Relaxed structures from a DFT study of In on Ga's site at the perfect screw dislocation in GaP (F-43m)

They can include metastable forms and reference structures, such as a clean host or a free molecule. Learned potentials proposed many of the starting structures, and made any amorphous part.

The defect in the dipole's cell (Ga287InP288), relaxed in r2SCAN:
576
Lattice="20.4179 -18.8984 1.9269 19.8643 18.8984 -1.9277 0 0 15.4207" pbc="T T T"
Ga 28.946 9.841 -0.941
P 13.311 8.982 -0.711
P 26.705 9.106 -0.732
P 24.476 5.971 -0.556
Ga 13.306 6.624 -0.642
Ga 15.535 9.786 -0.57
Ga 24.45 13.037 -0.575
P 17.796 5.888 -0.481
Ga 20.017 6.698 -0.467
P 20.008 9.059 -0.508
Ga 22.231 9.87 -0.548
P 15.534 12.147 -0.537
P 22.223 12.231 -0.489
Ga 17.753 12.957 -0.454
Ga 17.824 3.53 -0.339
P 17.734 15.317 -0.313
Ga 19.944 16.138 -0.286
Ga 39.16 0.388 0.021
P 19.874 18.493 -0.031
Ga 5.565 0.46 0.097
Ga 28.877 0.521 0.216
P 24.703 -3.514 0.384
Ga 13.574 -2.842 0.369
P 5.475 2.807 0.371
Ga 34.589 3.469 0.405
Ga 26.938 -2.72 0.459
P 32.37 2.628 0.56
Ga 7.7 3.555 0.61
Ga 11.349 -6.052 0.741
P 11.393 -3.734 0.661
P 7.701 5.926 0.714
P 29.226 -6.683 0.819
Ga 30.09 6.701 0.862
P 30.089 9.061 0.94
Ga 9.933 6.668 1.032
P 9.94 9.034 0.955
P 9.089 -6.697 1.07
Ga 31.444 -5.907 1.158
P 31.425 -3.512 1.248
Ga 27.856 3.71 1.234
P 27.84 6.033 1.162
Ga 12.18 9.781 1.169
Ga 25.589 9.888 1.237
P 12.237 2.678 1.297
P 14.439 5.856 1.328
P 25.59 12.254 1.307
Ga 16.664 6.656 1.425
Ga 23.361 6.737 1.391
P 16.657 9.018 1.374
P 23.358 9.097 1.364
Ga 18.881 9.825 1.421
Ga 14.406 12.931 1.376
P 4.554 -3.497 1.518
Ga 33.67 -2.81 1.523
Ga 6.767 -2.661 1.45
P 10.3 -0.552 1.502
P 25.632 2.937 1.499
Ga 14.453 3.494 1.472
P 21.141 5.921 1.469
P 18.871 12.186 1.468
Ga 21.091 12.997 1.463
P 18.948 2.742 1.624
Ga 21.162 3.559 1.606
P 21.059 15.355 1.615
P 33.536 -0.459 1.822
Ga 12.438 0.353 1.846
P 23.268 -0.439 1.92
Ga 2.2 0.423 1.925
Ga 19.02 0.388 1.902
In 25.586 0.43 1.866
Ga 35.779 0.359 1.924
P 16.816 -0.435 1.951
P 6.686 -0.323 2.005
P 19.227 -16.155 2.199
Ga 21.441 -15.336 2.216
P 21.315 -3.572 2.209
Ga 16.883 -2.791 2.192
P 14.671 -3.604 2.316
Ga 23.526 -2.763 2.252
P 35.731 2.706 2.287
Ga 4.362 3.587 2.31
P 21.416 -12.977 2.351
Ga 16.935 -12.253 2.393
Ga 23.639 -12.172 2.425
P 16.928 -9.89 2.445
Ga 19.152 -9.085 2.398
P 19.136 -6.727 2.352
Ga 14.683 -5.963 2.444
Ga 21.356 -5.924 2.359
P 14.709 -13.06 2.486
P 23.636 -9.809 2.455
P 25.866 -6.641 2.516
P 28.131 -3.488 2.535
Ga 10.196 -2.8 2.499
Ga 25.862 -9.003 2.585
P 8.825 2.885 2.624
Ga 31.221 3.492 2.621
Ga 12.462 -9.103 2.651
P 12.462 -6.749 2.666
Ga 28.107 -5.865 2.69
P 31.222 5.865 2.719
Ga 28.917 0.557 2.85
Ga 8.743 0.565 2.896
Ga 28.951 9.858 2.918
P 11.08 5.869 3.025
P 32.602 -6.76 3.081
Ga 7.964 -5.86 3.058
P 28.964 2.882 3.117
Ga 11.078 3.497 3.123
Ga 26.71 6.748 3.143
P 13.3 9.016 3.147
P 26.711 9.107 3.139
P 7.986 -3.484 3.219
Ga 30.344 -2.806 3.246
Ga 13.308 6.649 3.215
P 24.476 5.978 3.324
P 20.006 9.052 3.346
Ga 15.53 9.798 3.285
Ga 22.229 9.863 3.308
P 15.523 12.16 3.318
Ga 24.448 13.028 3.275
P 34.816 -3.607 3.43
Ga 24.495 3.625 3.442
P 17.789 5.877 3.374
Ga 20.012 6.691 3.387
P 22.223 12.223 3.364
Ga 17.746 12.965 3.403
Ga 3.408 -2.722 3.503
P 15.588 2.701 3.458
Ga 17.811 3.515 3.518
P 17.718 15.326 3.545
Ga 37.029 -2.792 3.554
P 22.289 2.777 3.55
Ga 19.932 16.144 3.574
P 3.266 -0.377 3.834
P 36.968 -0.434 3.793
Ga 15.625 0.355 3.821
Ga 22.303 0.419 3.842
Ga 39.172 0.388 3.844
P 19.848 18.499 3.837
P 13.379 -0.46 3.92
P 20.119 -0.409 3.864
P 26.926 -0.368 3.876
Ga 5.447 0.428 3.918
Ga 32.604 0.354 3.898
P 22.566 -16.122 4.121
P 18.003 -3.585 4.134
Ga 20.214 -2.765 4.109
Ga 18.09 -15.38 4.157
P 24.701 -3.505 4.238
Ga 13.523 -2.81 4.223
P 30.475 -0.558 4.238
P 5.487 2.798 4.228
P 18.066 -13.019 4.3
Ga 20.29 -12.208 4.287
P 20.281 -9.846 4.328
P 22.498 -6.678 4.31
Ga 18.027 -5.944 4.274
Ga 26.932 -2.698 4.336
Ga 34.598 3.495 4.277
P 24.76 -12.954 4.358
Ga 15.813 -9.111 4.39
Ga 22.507 -9.04 4.367
P 15.808 -6.751 4.357
Ga 24.725 -5.867 4.4
P 32.383 2.678 4.448
Ga 13.591 -12.27 4.458
Ga 26.984 -12.168 4.53
P 13.59 -9.912 4.529
P 26.985 -9.81 4.536
P 11.277 -3.508 4.498
Ga 7.69 3.672 4.506
Ga 11.3 -5.903 4.59
P 7.684 6.002 4.583
P 29.231 -6.704 4.678
Ga 30.073 6.669 4.71
Ga 29.222 -9.064 4.757
P 9.943 9.045 4.812
P 30.079 9.036 4.788
P 9.08 -6.672 4.933
Ga 9.938 6.682 4.886
Ga 31.492 -6.057 5.006
P 27.84 5.926 5.029
P 31.539 -3.739 5.085
Ga 27.84 3.554 5.132
Ga 12.179 9.788 5.058
Ga 25.578 9.893 5.093
P 12.225 2.63 5.181
P 14.433 5.839 5.18
P 16.656 9.014 5.224
P 23.351 9.098 5.225
P 25.574 12.25 5.167
Ga 14.406 12.928 5.246
Ga 6.786 -2.698 5.279
Ga 14.446 3.469 5.336
P 21.135 5.922 5.325
Ga 16.659 6.65 5.278
Ga 23.352 6.74 5.257
Ga 18.881 9.824 5.273
P 18.874 12.187 5.318
Ga 21.096 13.001 5.314
P 4.562 -3.512 5.366
Ga 33.721 -2.844 5.377
P 25.613 2.806 5.367
Ga 8.715 0.522 5.513
P 18.945 2.741 5.476
Ga 21.161 3.561 5.456
P 21.07 15.361 5.462
P 33.792 -0.488 5.702
Ga 18.995 0.385 5.736
Ga 25.707 0.459 5.684
P 6.578 -0.373 5.792
P 16.804 -0.443 5.752
P 23.486 -0.367 5.767
Ga 2.192 0.422 5.811
Ga 35.94 0.363 5.787
Ga 12.35 0.317 5.916
P 19.227 -16.157 6.049
Ga 16.872 -2.797 6.034
Ga 21.441 -15.342 6.066
P 14.662 -3.615 6.14
P 21.346 -3.54 6.069
Ga 23.562 -2.717 6.109
P 35.76 2.705 6.138
P 21.417 -12.982 6.204
P 19.15 -6.711 6.212
Ga 21.373 -5.901 6.216
Ga 4.359 3.585 6.15
Ga 16.942 -12.24 6.252
Ga 23.64 -12.176 6.28
P 16.935 -9.878 6.306
P 23.632 -9.817 6.309
Ga 19.16 -9.073 6.257
Ga 14.678 -5.974 6.285
P 14.718 -13.041 6.353
Ga 25.861 -9.027 6.436
P 25.854 -6.666 6.365
P 28.098 -3.536 6.375
P 8.82 2.76 6.413
Ga 12.452 -9.116 6.472
P 12.45 -6.756 6.462
Ga 28.089 -5.894 6.542
P 30.435 -0.574 6.541
Ga 31.181 3.5 6.503
Ga 10.195 -2.895 6.567
P 31.205 5.869 6.58
Ga 28.944 9.836 6.77
Ga 7.944 -5.873 6.927
Ga 30.344 -2.9 6.892
P 10.287 -0.571 6.909
P 11.066 5.862 6.875
P 32.597 -6.753 6.996
P 28.962 2.761 7.04
Ga 11.039 3.497 6.952
Ga 26.701 6.744 6.968
P 13.311 8.982 6.998
P 26.703 9.098 6.98
P 7.947 -3.511 7.106
Ga 13.306 6.623 7.067
Ga 15.535 9.786 7.14
Ga 24.45 13.037 7.136
P 17.794 5.889 7.23
P 24.48 5.946 7.166
Ga 20.016 6.698 7.245
P 20.007 9.059 7.203
Ga 22.229 9.872 7.166
P 15.534 12.146 7.173
P 22.222 12.233 7.223
P 34.811 -3.612 7.318
P 15.613 2.709 7.319
Ga 24.496 3.584 7.302
Ga 17.753 12.957 7.256
Ga 37.022 -2.794 7.425
Ga 3.422 -2.715 7.352
P 22.279 2.776 7.403
Ga 17.824 3.531 7.372
P 17.734 15.316 7.397
Ga 19.945 16.139 7.424
Ga 32.496 0.316 7.538
Ga 22.327 0.419 7.648
P 3.349 -0.365 7.693
P 20.118 -0.402 7.694
P 26.72 -0.377 7.685
P 36.967 -0.441 7.711
Ga 15.783 0.366 7.675
Ga 39.16 0.388 7.732
P 19.876 18.493 7.679
P 13.634 -0.487 7.759
Ga 5.565 0.46 7.807
Ga 28.861 0.521 7.938
P 22.559 -16.12 7.98
Ga 18.104 -15.369 8.012
P 17.991 -3.575 7.985
Ga 20.205 -2.757 7.957
Ga 20.296 -12.205 8.14
Ga 18.02 -5.936 8.128
P 24.704 -3.517 8.094
Ga 13.573 -2.844 8.08
P 5.475 2.806 8.081
Ga 34.588 3.469 8.116
P 18.075 -13.012 8.154
P 24.761 -12.952 8.217
P 20.286 -9.845 8.183
Ga 15.804 -9.104 8.246
Ga 22.51 -9.039 8.222
P 15.797 -6.741 8.213
P 22.501 -6.679 8.166
Ga 26.929 -2.705 8.189
Ga 13.577 -12.254 8.317
Ga 24.727 -5.876 8.255
P 32.367 2.629 8.272
Ga 7.7 3.554 8.32
Ga 26.982 -12.149 8.415
P 13.571 -9.886 8.385
P 26.986 -9.794 8.405
P 11.392 -3.736 8.372
P 7.702 5.924 8.424
P 29.227 -6.686 8.533
Ga 11.348 -6.054 8.452
Ga 29.23 -9.054 8.618
Ga 30.078 6.683 8.573
P 30.082 9.047 8.65
Ga 9.934 6.665 8.742
P 9.942 9.03 8.664
P 9.088 -6.701 8.781
Ga 31.444 -5.908 8.869
Ga 27.83 3.67 8.949
P 27.824 6.001 8.873
Ga 12.181 9.78 8.88
Ga 25.588 9.884 8.947
P 31.424 -3.512 8.961
P 12.236 2.678 9.007
P 14.438 5.857 9.039
P 25.589 12.251 9.017
Ga 16.663 6.657 9.135
Ga 23.363 6.729 9.102
P 16.656 9.019 9.085
P 23.358 9.092 9.074
Ga 18.879 9.826 9.131
Ga 14.407 12.931 9.086
P 4.554 -3.498 9.229
Ga 33.67 -2.809 9.234
Ga 6.766 -2.662 9.161
P 10.298 -0.553 9.213
P 25.625 2.798 9.225
Ga 14.451 3.494 9.182
P 21.141 5.92 9.179
P 18.87 12.186 9.179
Ga 21.089 13 9.173
P 18.948 2.742 9.334
Ga 21.162 3.558 9.316
P 21.059 15.357 9.325
P 33.53 -0.458 9.533
Ga 25.584 0.426 9.545
P 23.404 -0.38 9.626
Ga 2.201 0.423 9.635
Ga 12.435 0.353 9.557
Ga 19.025 0.388 9.613
Ga 35.775 0.359 9.634
P 16.82 -0.434 9.662
P 6.685 -0.324 9.716
P 19.227 -16.155 9.91
Ga 21.441 -15.336 9.927
P 21.335 -3.547 9.917
Ga 16.884 -2.791 9.903
P 14.671 -3.605 10.027
Ga 23.549 -2.727 9.957
P 35.731 2.707 9.997
Ga 4.362 3.587 10.021
P 21.416 -12.976 10.061
Ga 16.936 -12.25 10.103
Ga 23.639 -12.172 10.135
Ga 19.156 -9.078 10.109
P 19.146 -6.716 10.062
Ga 21.368 -5.906 10.068
P 14.709 -13.059 10.196
P 16.931 -9.886 10.155
P 23.636 -9.809 10.165
P 25.866 -6.641 10.226
Ga 14.682 -5.965 10.154
P 28.132 -3.489 10.244
Ga 10.195 -2.801 10.209
Ga 25.863 -9.004 10.296
P 8.825 2.885 10.335
Ga 31.219 3.494 10.332
Ga 12.457 -9.11 10.361
P 12.46 -6.754 10.377
Ga 28.108 -5.866 10.402
P 31.221 5.865 10.43
Ga 8.742 0.564 10.607
Ga 28.89 0.56 10.557
Ga 28.949 9.854 10.627
P 11.08 5.868 10.736
P 32.603 -6.761 10.791
Ga 7.963 -5.863 10.768
P 28.966 2.882 10.83
Ga 11.078 3.497 10.833
P 26.711 9.101 10.848
P 7.986 -3.486 10.929
Ga 13.308 6.649 10.926
Ga 26.709 6.74 10.851
P 13.3 9.016 10.858
Ga 30.344 -2.803 10.959
P 24.482 5.953 11.023
Ga 15.53 9.798 10.995
Ga 22.228 9.865 11.015
P 15.523 12.16 11.028
Ga 24.448 13.029 10.984
P 34.817 -3.607 11.14
Ga 24.502 3.592 11.141
P 17.788 5.878 11.084
Ga 20.011 6.69 11.097
P 20.005 9.052 11.056
P 22.222 12.225 11.073
Ga 17.745 12.965 11.113
Ga 3.408 -2.722 11.214
P 15.587 2.702 11.167
Ga 17.809 3.517 11.226
Ga 37.03 -2.791 11.263
P 22.288 2.778 11.262
P 17.718 15.326 11.256
Ga 19.932 16.145 11.284
P 26.83 -0.329 11.44
P 3.267 -0.376 11.544
P 36.97 -0.434 11.501
Ga 15.622 0.356 11.528
Ga 22.337 0.423 11.534
P 19.849 18.5 11.547
P 13.376 -0.46 11.629
P 20.146 -0.405 11.561
Ga 5.447 0.428 11.629
Ga 32.589 0.355 11.606
Ga 39.174 0.389 11.553
P 22.566 -16.122 11.831
P 18.008 -3.581 11.843
Ga 20.219 -2.76 11.817
Ga 18.09 -15.38 11.867
P 24.696 -3.5 11.945
Ga 13.522 -2.81 11.933
P 5.487 2.799 11.938
P 18.066 -13.018 12.009
Ga 20.29 -12.206 11.996
P 20.282 -9.844 12.038
P 22.501 -6.673 12.02
Ga 18.03 -5.941 11.984
Ga 26.911 -2.668 12.012
P 30.453 -0.554 11.95
Ga 34.597 3.495 11.987
P 24.76 -12.954 12.069
Ga 15.814 -9.109 12.099
Ga 22.508 -9.036 12.077
P 15.81 -6.749 12.067
Ga 24.728 -5.865 12.11
Ga 13.59 -12.269 12.168
Ga 26.985 -12.168 12.241
P 13.591 -9.911 12.239
P 26.985 -9.811 12.246
P 11.276 -3.51 12.207
P 32.382 2.68 12.158
Ga 7.69 3.672 12.217
Ga 11.299 -5.905 12.3
P 7.685 6.002 12.293
P 29.235 -6.711 12.384
Ga 30.075 6.672 12.421
Ga 29.224 -9.069 12.466
P 9.943 9.044 12.523
P 30.079 9.038 12.498
P 9.08 -6.675 12.642
Ga 9.938 6.681 12.597
Ga 31.493 -6.057 12.715
P 27.842 5.929 12.74
P 31.54 -3.738 12.794
Ga 27.843 3.558 12.843
Ga 12.179 9.788 12.768
Ga 25.578 9.894 12.8
P 12.225 2.63 12.892
P 14.433 5.839 12.891
Ga 23.353 6.739 12.95
P 16.656 9.014 12.935
P 23.352 9.097 12.926
P 25.575 12.251 12.875
Ga 6.786 -2.698 12.989
Ga 14.446 3.47 13.046
P 21.136 5.922 13.032
Ga 16.659 6.65 12.989
Ga 18.881 9.824 12.983
P 18.874 12.187 13.029
Ga 14.406 12.928 12.957
Ga 21.096 13.001 13.024
P 4.561 -3.512 13.076
Ga 33.722 -2.844 13.086
P 25.616 2.812 13.08
Ga 8.715 0.522 13.225
P 18.944 2.742 13.183
Ga 21.159 3.561 13.167
P 21.07 15.361 13.172
Ga 25.706 0.462 13.334
P 33.793 -0.487 13.403
Ga 18.997 0.386 13.428
P 6.578 -0.373 13.503
P 16.806 -0.443 13.453
P 23.488 -0.364 13.478
Ga 2.192 0.423 13.521
Ga 35.942 0.364 13.492
Ga 12.35 0.317 13.626
Ga 16.873 -2.797 13.741
P 19.227 -16.157 13.759
Ga 21.441 -15.342 13.776
P 14.663 -3.614 13.849
P 21.347 -3.538 13.78
Ga 23.562 -2.714 13.82
P 35.76 2.705 13.847
P 21.418 -12.982 13.914
P 19.151 -6.71 13.922
Ga 21.375 -5.9 13.927
Ga 4.359 3.586 13.861
Ga 16.942 -12.24 13.961
Ga 23.64 -12.175 13.99
P 16.936 -9.878 14.015
P 23.632 -9.816 14.018
Ga 19.16 -9.072 13.967
Ga 14.679 -5.973 13.994
P 14.718 -13.041 14.062
Ga 25.861 -9.026 14.145
P 25.856 -6.664 14.074
P 28.099 -3.537 14.058
P 8.821 2.761 14.124
Ga 12.453 -9.114 14.182
P 12.451 -6.754 14.172
Ga 28.093 -5.894 14.241
Ga 31.186 3.505 14.213
Ga 10.195 -2.894 14.277
P 30.454 -0.574 14.252
P 31.209 5.875 14.291
Ga 7.944 -5.873 14.636
Ga 30.341 -2.899 14.599
P 10.288 -0.57 14.619
P 11.066 5.864 14.586
P 32.597 -6.752 14.706
Ga 11.039 3.497 14.662
Ga 26.704 6.753 14.676
P 7.947 -3.511 14.816
P 28.968 2.769 14.751
P 34.811 -3.612 15.027
P 15.613 2.709 15.029
Ga 24.486 3.619 14.993
Ga 37.022 -2.794 15.135
Ga 3.421 -2.714 15.062
P 22.279 2.778 15.113
Ga 32.509 0.316 15.244
P 26.785 -0.416 15.274
Ga 22.297 0.418 15.342
P 3.348 -0.365 15.403
P 20.095 -0.405 15.393
P 36.966 -0.44 15.418
Ga 15.786 0.366 15.38
P 13.637 -0.486 15.467
P 22.559 -16.119 15.69
Ga 18.105 -15.369 15.722
P 17.987 -3.577 15.694
Ga 20.201 -2.761 15.667
Ga 20.296 -12.205 15.85
Ga 18.018 -5.938 15.837
P 18.075 -13.013 15.864
P 24.761 -12.951 15.927
P 20.285 -9.846 15.893
Ga 22.51 -9.04 15.932
P 15.795 -6.741 15.922
P 22.501 -6.68 15.877
Ga 13.58 -12.252 16.026
Ga 15.804 -9.104 15.955
Ga 24.728 -5.875 15.964
Ga 26.982 -12.148 16.125
P 13.573 -9.884 16.095
P 26.986 -9.792 16.115
Ga 29.229 -9.051 16.327
